According to rev-vdW-DF2 on r²SCAN+rVV10 geometries, Y adatom on a free-standing 1T-HfSe2 monolayer containing a single top-layer Se vacancy (remark: the same calculation in r2SCAN+rVV10 missed its lab check; may not be converged) has an energy relative to the free atom (at the transition state for passing through) of -2.35 eV and an energy relative to an adatom on the pristine sheet (at the transition state for passing through) of 2.00 eV.

At the rev-vdW-DF2 on r²SCAN+rVV10 geometries level, single Mn atom on suspended graphene with a hexavacancy (one C6 ring missing) whose 6 rim atoms are each saturated with one F (remark: the same calculation in r2SCAN+rVV10 missed its lab check; the top is a crossing of two electronic states) shows an energy relative to the free atom (at the transition state for passing through) of 0.55 eV and an energy relative to an adatom on the pristine sheet (at the transition state for passing through) of 0.75 eV.

According to RPBE on r²SCAN+rVV10 geometries, single Sn atom on suspended graphene with a hexavacancy (one C6 ring missing) whose 6 rim atoms are each saturated with one F (remark: the same calculation in r2SCAN+rVV10 missed its lab check; the highest hop lies on one face, not in the crossing) has an energy relative to the free atom (at the transition state for passing through) of 0.69 eV and an energy relative to an adatom on the pristine sheet (at the transition state for passing through) of 0.66 eV.

According to r²SCAN+rVV10, Ca single atom + 2 V_S (adjacent, both top layer) in free-standing 1H-MoS2 monolayer (remark: this method missed its lab check) has an energy relative to the free atom (at the transition state for passing through) of 1.80 eV, an energy relative to bulk Ca (at the transition state for passing through) of 4.03 eV and an energy relative to an adatom on the pristine sheet (at the transition state for passing through) of 3.56 eV.

According to HSE06+rVV10 on r²SCAN+rVV10 geometries, single titanium adatom on suspended monolayer GaSe without defects (remark: the same calculation in r2SCAN+rVV10 missed its lab check; the highest hop lies on one face, not in the crossing) has an energy relative to the free atom (at the transition state for passing through) of -1.03 eV.

At the rev-vdW-DF2 level, single Sr atom on free-standing monolayer 1H-TaS2 with a single Ta vacancy (remark: the same calculation in r2SCAN+rVV10 missed its lab check; the highest hop lies on one face, not in the crossing) shows an energy relative to the free atom (at the transition state for passing through) of -4.10 eV, an energy relative to bulk Sr (at the transition state for passing through) of -2.52 eV and an energy relative to an adatom on the pristine sheet (at the transition state for passing through) of 0.64 eV.

At the r²SCAN+rVV10 level, Mn adatom on a free-standing 1T-TiS2 monolayer containing a single top-layer S vacancy (remark: this method missed its lab check) shows an energy relative to the free atom (at the transition state for passing through) of -1.32 eV, an energy relative to bulk Mn (at the transition state for passing through) of 2.13 eV and an energy relative to an adatom on the pristine sheet (at the transition state for passing through) of 2.23 eV.

According to rev-vdW-DF2 on r²SCAN+rVV10 geometries, single W atom on free-standing ML 1H-MoTe2 with one empty Te column (remark: the same calculation in r2SCAN+rVV10 missed its lab check; the top is a crossing of two electronic states) has an energy relative to the free atom (at the transition state for passing through) of -5.73 eV and an energy relative to an adatom on the pristine sheet (at the transition state for passing through) of -3.97 eV.

At the RPBE on r²SCAN+rVV10 geometries level, single cadmium adatom on suspended monolayer HfSe2 (1T polytype) without defects (remark: the same calculation in r2SCAN+rVV10 missed its lab check; may not be converged) shows an energy relative to the free atom (at the transition state for passing through) of 4.02 eV.

At the RPBE on r²SCAN+rVV10 geometries level, one Na atom on free-standing monolayer 1T-PtSe2 with one Pt vacancy (remark: the same calculation in r2SCAN+rVV10 missed its lab check) shows an energy relative to the free atom (at the transition state for passing through) of -1.29 eV and an energy relative to an adatom on the pristine sheet (at the transition state for passing through) of -0.06 eV.

At the RPBE on r²SCAN+rVV10 geometries level, isolated Hf atom on a suspended pristine 1H-WS2 monolayer (remark: the same calculation in r2SCAN+rVV10 missed its lab check) shows an energy relative to the free atom (at the transition state for passing through) of 2.24 eV.

According to HSE06+rVV10 on r²SCAN+rVV10 geometries, one Ni adatom on free-standing monolayer h-BN with a Stone-Wales defect (remark: the same calculation in r2SCAN+rVV10 missed its lab check; the atom heals the defect) has an energy relative to the free atom (at the transition state for passing through) of 0.16 eV and an energy relative to an adatom on the pristine sheet (at the transition state for passing through) of 0.39 eV.

At the rev-vdW-DF2 on r²SCAN+rVV10 geometries level, one Al atom on free-standing monolayer 1H-MoS2 with a 21.8° tilt boundary of pentagons and heptagons, with S-S bonds (remark: the same calculation in r2SCAN+rVV10 missed its lab check; the highest hop lies on one face, not in the crossing) shows an energy relative to the free atom (at the transition state for passing through) of -2.30 eV and an energy relative to an adatom on the pristine sheet (at the transition state for passing through) of -0.80 eV.

According to rev-vdW-DF2 on r²SCAN+rVV10 geometries, Ru adatom on free-standing single-layer 1T-PtSe2 with a V_Pt monovacancy (remark: the same calculation in r2SCAN+rVV10 missed its lab check) has an energy relative to the free atom (at the transition state for passing through) of -3.00 eV and an energy relative to an adatom on the pristine sheet (at the transition state for passing through) of 0.52 eV.

According to RPBE on rev-vdW-DF2 geometries, one Ca atom on free-standing monolayer 1H-NbS2 with two S vacancies, one in each face and as close as they can be (remark: the same calculation in r2SCAN+rVV10 missed its lab check) has an energy relative to the free atom (at the transition state for passing through) of -1.43 eV and an energy relative to an adatom on the pristine sheet (at the transition state for passing through) of 3.12 eV.

According to r²SCAN+rVV10, isolated Pt atom on a suspended pristine 1H-MoSe2 monolayer (remark: this method missed its lab check; the top is a crossing of two electronic states) has an energy relative to the free atom (at the transition state for passing through) of -0.72 eV and an energy relative to bulk Pt (at the transition state for passing through) of 5.39 eV.